compound; symmetry; functional; ratio of absorption cross-section to particle volume for a small sphere suspended in water at wavelengths of 400 to 700 nm [μm²/μm³]; ratio of absorption cross-section to particle volume for a small sphere suspended in water at wavelengths of 700 to 1350 nm [μm²/μm³]
YSc2AuO; P4/mmm; r²SCAN; 22; 6.4
Ag2AuZn2; C2/m; r²SCAN; 22; 1.6
intermetallic LaCuGa2Al4; No. 123; r²SCAN; 9.9; 4.4
HoCuAl; P-62m; r²SCAN; 16; 5.6
barium gold bismuth arsenide Ba4AuBi2As2; No. 12; r2SCAN+rVV10; 12; 3.0
palladium gallium germanide Pd6GaGe; No. 123; r²SCAN; 11; 2.7
lanthanum copper silicide La8CuSi2; No. 12; r²SCAN; 17; 4.4
tantalum ruthenium germanide Ta5Ru6Ge; No. 71; r²SCAN; 7.7; 3.3
intermetallic La3Ni6Zn2; No. 229; r²SCAN; 14; 3.7
SrZnGa3; I4mm; r²SCAN; 12; 5.4
intermetallic Pd4Au3Sn; No. 139; r²SCAN; 21; 4.9
intermetallic Rh5Ga4Al; No. 123; r²SCAN; 15; 7.5
intermetallic TcOs; No. 187; r²SCAN; 5.9; 4.3
yttrium palladium germanide Y3PdGe3; No. 12; r²SCAN; 14; 7.3
Ti5Ga2As; Amm2; r²SCAN; 16; 4.2
potassium technetium phosphide KTcP; No. 129; r2SCAN+rVV10; 22; 13